crystal  space group  system  theory  calculated band gap [eV]  lab value
monoclinic NaLiV2Se3S  C2/m  (001) biaxial strain, ε = -1.5%  GW (G₀W₀@HSE06)  0.9  -
cubic MgIn3  Pm-3m  -  GW (G₀W₀@PBE)  0.0  -
monoclinic RhCoRu2Ni2  Cm  -  HSE  0.0  -
tetragonal RaAgSF  P4/nmm  +3% uniaxial deformation along [001], cell otherwise fixed  HSEsol  2.0  -
Ir3Rh3Pt2Al8  C2/m  -  HSE  0.0  -
Bi3Se3O2  I4/mmm  at 6 GPa  vdW-DF  0.3  -
rock-salt cadmium(II) oxide  -  (001) biaxial strain, ε = -2%  revTPSS  0.0  unstrained CdO (Fm-3m): optical gap = 2.2 eV
orthorhombic Y3TaO7  Cmcm  -  r²SCANh  4.9  -
hexagonal silicon dioxide (SiO2)  P6_322  -3% uniaxial deformation along [1-100], cell otherwise fixed  HSE  7.4  unstrained SiO2 (quartz, P3121): band gap = 9.0 eV (approximate)
Sn3HfS3Se5  P3m1  +1% biaxial strain in the (0001) plane  HSE  1.4  -
orthorhombic strontium stannate  Pnma  -  HSE  3.6  optical gap = 3.88 eV (298 K, direct allowed transition, undoped, UV-visible absorption)
Ag5Al2  P-1  -  GGA-PBEsol  0.0  -